Within DFT (PBEsol), Y2Rh6BC [Fm-3m] is found to have a bulk modulus of 211 GPa. Within PET-OMAD-S (machine-learned potential), tetragonal GaY₃MgSi [I4/mmm] is found to have a bulk modulus of 57 GPa. monoclinic La₂IBr₅ [Cm] was studied in rVV10, where its bulk modulus equals 25 GPa. orthorhombic Mo₂TiTa [Cmmm] was studied in EAM (force field), where its bulk modulus equals 198 GPa. monoclinic Sr₂ZnNBi [P2₁/m] was studied in DFT (PBEsol), where its bulk modulus equals 46 GPa. cubic LaAl₂Ca [Fm-3m] was studied in HISS, where its bulk modulus equals 47 GPa. trigonal V₂TiCN₂ [P3m1] was studied in HSE06 hybrid DFT, where its bulk modulus equals 311 GPa. Within MACE-MPA-0 (machine-learned potential), Ba3AlO5 [I4/mcm] is found to have a bulk modulus of 67 GPa. Within GFN1-xTB (tight binding), monoclinic AlGa₂InP₃Sb [Cm] is found to have a bulk modulus of 67 GPa. Within DFT (PBEsol), tetragonal Ga₂CuLiSe₄ [I-42m] is found to have a bulk modulus of 55 GPa. monoclinic CuMg₃S₃Se [Cm] was studied in DFT (PBEsol), where its bulk modulus equals 60 GPa. Within DFT (PBEsol), trigonal Ag₃RbTe₂ [P-3m1] is found to have a bulk modulus of 13 GPa. Within DFT (PBEsol), tetragonal MnCu₂SbS₄ [I-42m] is found to have a bulk modulus of 73 GPa. Within PET-OMat-S (machine-learned potential), Zn4Se2STe [Pm] is found to have a bulk modulus of 53 GPa. Within DFT-LDA, orthorhombic Sn₃PbTe₂Se₂ [Cmmm] is found to have a bulk modulus of 53 GPa. Within PET-OMat-S (machine-learned potential), HfVGa [P4/nmm] is found to have a bulk modulus of 136 GPa. monoclinic GaInS₂Te [Cc] was studied in HSE06 hybrid DFT, where its bulk modulus equals 23 GPa. tetragonal GaRhSr [P4/nmm] was studied in HISS, where its bulk modulus equals 39 GPa. tetragonal Cu₄TiSc₃ [P4/mmm] was studied in MACE-MPA-0 (machine-learned potential), where its bulk modulus equals 85 GPa. Rh3Hg2Sb [P-3m1] was studied in SevenNet-l3i5 (machine-learned potential) (remark: doubtful: the cell is unstable against strain in DFT), where its bulk modulus equals 168 GPa. Within rVV10, rhombohedral AgCaSeBr [R-3m] is found to have a bulk modulus of 31 GPa. cubic TaTi₃N [Pm-3m] was studied in N12, where its bulk modulus equals 188 GPa. tetragonal HgLiKS₂ [I-4m2] was studied in DFT (PBEsol), where its bulk modulus equals 28 GPa. Within r2SCAN meta-GGA, ZrTe [P-6m2] is found to have a bulk modulus of 100 GPa. Ti3GaC [Cmcm] was studied in MACE-MPA-0 (machine-learned potential), where its bulk modulus equals 140 GPa. rhombohedral WCu₂MgO₆ [R3] was studied in PET-OMat-S (machine-learned potential), where its bulk modulus equals 137 GPa. monoclinic Bi₄As₂Se₃S [Cm] was studied in DFT (PBEsol), where its bulk modulus equals 39 GPa. Within HISS, monoclinic KICl [Cm] is found to have a bulk modulus of 8 GPa. Within DFT (PBEsol), Nb4V2CuAu3 [Amm2] (remark: doubtful: it relaxed to a cell whose proportions differ from the given one's by over 8%) is found to have a bulk modulus of 195 GPa. MnPd5 [Cmmm] was studied in DFT (PBEsol), where its bulk modulus equals 187 GPa. Within DFT (PBEsol), tetragonal GaCu₃S₄ [I-42m] is found to have a bulk modulus of 92 GPa. orthorhombic HfLiNO [Pmmn] was studied in MACE-MPA-0+D3(BJ) (machine-learned potential) (remark: doubtful: the cell is unstable against strain in DFT), where its bulk modulus equals 157 GPa.